Computed values

| compound | theory | remark | result |
|---|---|---|---|
| amorphous B49Si40P11 oxide | r2SCAN+rVV10 | a learned potential made the glass | Born effective charge averaged over B atoms 2.31 e; Born effective charge averaged over O atoms -1.56 e; Born effective charge averaged over P atoms 3.41 e; Born effective charge averaged over Si atoms 3.26 e |
| amorphous SnO2-ZnO-WO3-Ga2O3 (molar ratio 52.8:22.8:20.7:3.6) | r2SCAN+rVV10 | a learned potential made the glass | Born effective charge averaged over Ga atoms 3.27 e; Born effective charge averaged over O atoms -2.03 e; Born effective charge averaged over Sn atoms 4.20 e; Born effective charge averaged over W atoms 5.44 e; Born effective charge averaged over Zn atoms 2.27 e |
| amorphous Sn64Ga27Zn9 oxide | r2SCAN+rVV10 | a learned potential made the glass | Born effective charge averaged over Ga atoms 3.09 e; Born effective charge averaged over O atoms -2.05 e; Born effective charge averaged over Sn atoms 4.08 e; Born effective charge averaged over Zn atoms 2.24 e |
| amorphous (Si3N4)0.387(AlN)0.613 | r2SCAN+rVV10 | a learned potential made the glass | Born effective charge averaged over Al atoms 2.79 e; Born effective charge averaged over N atoms -2.51 e; Born effective charge averaged over Si atoms 3.21 e |
| amorphous Al89La11 oxide | r2SCAN+rVV10 | a learned potential made the glass | Born effective charge averaged over Al atoms 2.76 e; Born effective charge averaged over La atoms 3.98 e; Born effective charge averaged over O atoms -1.92 e |
| amorphous Y2O3-ZnO-SiO2 (molar ratio 23.5:44.4:32.1) | r2SCAN+rVV10 | a learned potential made the glass | Born effective charge averaged over O atoms -2.04 e; Born effective charge averaged over Si atoms 3.16 e; Born effective charge averaged over Y atoms 3.70 e; Born effective charge averaged over Zn atoms 2.01 e |
| amorphous Si60B40 oxynitride with 46% N | r2SCAN+rVV10 | a learned potential made the glass | Born effective charge averaged over B atoms 2.06 e; Born effective charge averaged over N atoms -2.04 e; Born effective charge averaged over O atoms -1.75 e; Born effective charge averaged over Si atoms 3.22 e |
| amorphous As45Se35S20 | r2SCAN+rVV10 | a learned potential made the glass | Born effective charge averaged over As atoms 1.52 e; Born effective charge averaged over S atoms -1.42 e; Born effective charge averaged over Se atoms -1.12 e |